Computed values

## SnSi2C [R3m]
PBEsol results
maximum zone-centre phonon frequency ω_max of the modelled cell: 715.7 cm^-1

## aluminum niobate [I4_1md]
HSE06 results
V/N: 10 A^3/atom